First-principles data

| crystal | symmetry | system | functional | volume per atom [Å³/atom] |
|---|---|---|---|---|
| MoV4Si3 | Cmmm, orthorhombic | under 2 GPa pressure | r2SCAN meta-GGA | 13.1 |
| MgK2GeS4 | I-42m, tetragonal | - | HSE06 hybrid DFT | 24.3 |